DFT results

PBEsol on HSE06 geometries gives a nearest-neighbor C_N–Zr_Al pair in wurtzite AlN (P6_3mc) (charge +1, spin 1/2, about C3v symmetry, nucleus: Al with 4 N at 1.88 to 1.96 Å, 7.04 Å from the atom with the most spin) a quadrupole coupling eQVzz/h of ²⁷Al of 5.26 MHz and a net spin on the atom (in its Voronoi cell) of 0.002 electrons.